{"compound": "HgZnTe2", "space_group": "R3m, #160", "system": "(11-20) surface plane, thickness t = 4.4 Å", "method": "DFT (PBEsol)", "surface energy [J/m2]": 0.2}
{"compound": "ZrO2", "space_group": "P42/nmc", "system": "(100) surface, 7.2 Å film", "method": "CHGNet 0.3.0 (machine-learned potential)", "surface energy [J/m2]": 0.7, "measured": "ZrO2 (tetragonal, P42/nmc): mean surface energy = 0.9 J/m² (nanostructure, surface enthalpy, nanocrystalline samples, area from XRD crystallite size, oxide melt solution calorimetry)"}
{"compound": "Ta2ZrN3", "space_group": "P-62m, #189", "system": "(10-10) surface plane, thickness t = 9.2 Å", "method": "PET-OMAD-S (machine-learned potential)", "surface energy [J/m2]": 3.0}
{"compound": "MgHg2Te3", "space_group": "I-4m2, #119", "system": "(100) surface plane, thickness t = 4.6 Å", "method": "PBE+D3", "remark": "doubtful: it includes the strain energy of another functional's geometry", "surface energy [J/m2]": 0.3}